DFT results

According to r2SCAN molecular dynamics, one impact of a neutral 25 eV F atom on adsorbate-free W(110) (incident along the normal, on a line that passes 0.87 Å from W at the top and 0.84 Å from W 2.1 Å below the top, slab at 0 K, depths below the host's highest atom, negative above it) (remark: one trajectory, not a mean) has a nearest-neighbor distance of the projectile at t = 21.4 fs of 1.67 angstrom, a nearest-neighbor distance of the projectile at t = 26.1 fs of 1.54 angstrom, a nearest-neighbor distance of the projectile at t = 34.9 fs of 2.26 angstrom, a nearest-neighbor distance of the projectile at t = 39.1 fs of 2.35 angstrom, a nearest-neighbor distance of the projectile at t = 43.3 fs of 2.50 angstrom and a nearest-neighbor distance of the projectile at t = 52.1 fs of 3.11 angstrom.
At the r2SCAN molecular dynamics level, one impact of a neutral 14.3 eV Xe atom on bare Pt(111) (incident at 45° from the normal, on a line that passes 1.61 Å from Pt at the top and 1.20 Å from Pt at the top, slab at 0 K, depths below the host's highest atom, negative above it) (remark: one trajectory, not a mean) shows a nearest-neighbor distance of the projectile at t = 90.1 fs of 2.34 angstrom, a nearest-neighbor distance of the projectile at t = 104.3 fs of 2.18 angstrom, a nearest-neighbor distance of the projectile at t = 128.4 fs of 2.46 angstrom, a nearest-neighbor distance of the projectile at t = 186 fs of 2.98 angstrom, a nearest-neighbor distance of the projectile at t = 242.2 fs of 4.28 angstrom and a nearest-neighbor distance of the projectile at t = 279.9 fs of 4.81 angstrom.